Computed values

At the DFT-r2SCAN level, rhombohedral Ba2 O6 S1 Zn1 in R-3m, #166 shows an electron effective mass of 0.37 electron masses.